With DFT (r2SCAN), we obtain for an O atom (bonded to 1 In and 2 Zn; 3.62 Å from the defect) at interstitial H (charge +1; as a hydroxyl; nearest metals Zn at 2.4 Å, Zn at 2.5 Å, Zn at 2.7 Å, In at 3.1 Å and Ga at 3.4 Å) in InGaZnO4 (amorphous, low density, 5.53 g/cm³) (remark: such values missed their lab check; a learned potential made the glass; includes a lasting rearrangement of the glass) a ¹⁷O quadrupolar coupling constant C_Q of 5.52 MHz and an asymmetry η_Q of the quadrupole coupling tensor of 0.75.